Calculated properties

the gas-phase silylation Ga(CH3)3 + SiH2Cl2 → Ga(SiHCl2)(CH3)2 + CH4 by PW6B95-D3(BJ)//ωB97X-D3(BJ) (remark: not checked against measurements) => activation enthalpy at 298 K (from separated reactants, singlet path) 129.9 kJ/mol
Ir in Fm-3m, interstitial F at the coherent twin boundary on (111) by RPBE on r²SCAN geometries (remark: not checked against measurements) => segregation energy (on the lowest site in the fault, negative if bound) -0.069 eV